Calculated properties

Calculations on Ru$_3$PdGa$_4$ (space group Pmmm) with derived from VASP (r2SCAN) and from the RPA on formation and cohesion (on r2SCAN's orbitals) yield a RPA–DFT formation energy discrepancy of 0.026 eV/atom.
With derived from our DFT code (r2SCAN) and from the RPA on formation and cohesion (on r2SCAN's orbitals), we obtain for brownmillerite Sr$_2$In$_2$O$_5$ a RPA–DFT formation energy discrepancy of 0.031 eV/atom.
With derived from our DFT code (r2SCAN) and from the RPA on formation and cohesion (on r2SCAN's orbitals), we obtain for V$_4$Si$_2$C (space group Pbam) a RPA–DFT formation energy discrepancy of 0.056 eV/atom.
With derived from VASP (r2SCAN) and from the RPA on formation and cohesion (on r2SCAN's orbitals), we obtain for NaBa$_2$N (space group R3m) a RPA–DFT formation energy discrepancy of 0.075 eV/atom.
Calculations on ZrCu$_5$ (space group F$\bar{4}$3m) with derived from ABINIT (r2SCAN) and from the RPA on formation and cohesion (on r2SCAN's orbitals) yield a RPA–DFT formation energy discrepancy of 0.018 eV/atom.
With derived from VASP (r2SCAN) and from the RPA on formation and cohesion (on r2SCAN's orbitals), we obtain for Rh$_2$Te$_3$ (space group R$\bar{3}$c) a RPA–DFT formation energy discrepancy of 0.037 eV/atom.
Calculations on La$_3$RuIn (space group Pm$\bar{3}$m) with derived from our DFT code (r2SCAN) and from the RPA on formation and cohesion (on r2SCAN's orbitals) yield a RPA–DFT formation energy discrepancy of 0.311 eV/atom.